Calculated properties

According to r2SCAN meta-GGA, B5 Ba2 Fe3 (C2, #5) has a formation enthalpy of 0.0 eV atom⁻¹.
At the r2SCAN meta-GGA level, C2 Ga1 Sc4 Sn1 (P-6m2, #187) shows a mean atoms-in-molecules (AIM) charge on Sc of 1.65 e, a mean atoms-in-molecules (AIM) charge on Ga of -1.19 e, a mean atoms-in-molecules (AIM) charge on Sn of -0.99 e and a mean atoms-in-molecules (AIM) charge on C of -2.22 e.
At the r2SCAN meta-GGA level, Ir4 Sr3 Zn2 (C2/m, #12) shows a computed band gap including spin-orbit coupling of 0.00 eV.
At the r2SCAN meta-GGA level, Pd1 Zr3 (Pm-3n, #223) shows a reflectance dip wavelength of 630 nm and a reflectance at the dip of 66 %.